Computed values

A surface Cu atom (bonded to O, and to F of the adsorbate; 1.1 Å below the adsorbate-free surface's top heavy atom; one of 4 alike) beside reacted NF3 (split into NO (with O from the slab, with no bond to the surface) and 3 × F (on Cu)) on clean Cu2O(111) (coverage 0.81 per nm²) was studied in r2SCAN ΔSCF on r2SCAN+rVV10 geometries (remark: its lab check passed, but had no case like this; another termination may be more stable; the surface is metastable, as it has a lower form; includes a rearrangement of the slab; other products may be lower; less sure, as electrons probably drifted into a level that the hole pulls down; less sure for a transition metal in a compound), where its core-level Cu 2p3/2 binding-energy shift (relative to the substrate's own line) equals -0.67 eV and its final-state (screening) part of the Cu 2p3/2 shift (relative to the substrate's own line) equals -0.48 eV.